{"formula": "rock-salt magnesium selenide", "xc": "PBEsol", "static permittivity": 17.2}